DFT results

Q: What does CCSD(T)//ωB97X-D3(BJ) give for gaseous TeO2 (name: tellurium dioxide)?
A: The electron affinity (adiabatic) is 2.12 eV.

Q: What does PBE0-D3(BJ)//ωB97X-D3(BJ) give for gaseous CrH (name: chromium monohydride) (remark: not checked against measurements; a ground state's spin is unsure)?
A: The electron affinity (adiabatic) is 0.37 eV and the VDE (anion) is 0.38 eV.

Q: What does ωB97M-V//ωB97X-D3(BJ) give for gaseous CH3CH2N(CH2)CH2CH3 (remark: not checked against measurements; the ion is at best metastable)?
A: The electron affinity (adiabatic) is -0.21 eV.

Q: What does r2SCAN-D4//ωB97X-D3(BJ) give for gaseous CoCp (name: (cyclopentadienyl)cobalt) (remark: not checked against measurements; a structure keeps a stray imaginary mode)?
A: The electron affinity (adiabatic) is 1.00 eV and the VDE (anion) is 1.06 eV.

Task: estimate the CCSD(T)//ωB97X-D3(BJ) result for gaseous CH2ClBr (name: bromochloromethane) (remark: not checked against measurements).
Answer: adiabatic electron affinity (optimised anion fragmented but still loosely held together) 0.91 eV

Task: estimate the r2SCAN-D4//ωB97X-D3(BJ) result for gaseous SF3 (name: sulfur trifluoride) (remark: this method's mean absolute error is over its lab check's limit).
Answer: electron affinity (adiabatic) 2.69 eV

Q: What does ωB97M-V//ωB97X-D3(BJ) give for gaseous Si(iBu)Cl (name: chloro(isobutyl)silicon) (remark: not checked against measurements)?
A: The electron affinity (adiabatic) is 0.82 eV.

Task: estimate the r2SCAN-D4//ωB97X-D3(BJ) result for gaseous Zr(NEtMe)3 (name: tris(ethylmethylamido)zirconium) (remark: not checked against measurements; more diffuse functions might bind the anion more).
Answer: electron affinity (adiabatic) 0.08 eV and VDE (anion) 0.08 eV